Calculated properties

| Compound | Method | Relative energy (starting structure = 0) [eV] |
|---|---|---|
| Si: the Si(001) surface with 1 Hf, 1 N and 1 H added, and 1 Si removed, structure c7acbb | PBEsol | -0.79 |